DFT results

With rev-vdW-DF2, we obtain for CH₂ on Mo(110) with 2.9 preadsorbed (CH₃)₃CN per nm² (surface cell area 1.75 nm²) a shortest C-Mo distance (adsorbate C, surface Mo) of 2.19 angstrom, a shortest H-Mo distance (adsorbate H, surface Mo) of 2.02 angstrom and a longest carbon-hydrogen bond length in the adsorbate of 1.15 angstrom.